amorphous InGaZnO4, O atom (bonded to 1 In, 2 Ga and 1 Zn; 3.68 Å from the defect) at interstitial H (charge -1; as a hydroxyl; nearest metals Zn at 2.4 Å, Zn at 2.5 Å, Ga at 2.5 Å, Ga at 2.5 Å and In at 2.8 Å) by LAK on r2SCAN geometries (remark: such values missed their lab check; a learned potential made the glass; metals trap two of the electrons, and in HSE06 such forms are almost never as stable as charge +1; the sign means little, as η is near 1) → ¹⁷O quadrupole coupling constant (C_Q) -2.53 MHz